First-principles data

| Formula | Symmetry | Case | Functional | Result | measured |
|---|---|---|---|---|---|
| MgCdCl4 | - | sheet | PBEsol | EA 3.87 eV | - |
| chalcopyrite MgSiN2 | I-42d, no. 122 | -1% uniaxial strain parallel to [001] | PBEsol | theoretical band gap E_g 3.41 eV | unstrained MgSiN2 (Pna21): band gap 5.6 eV (X-ray emission and absorption) |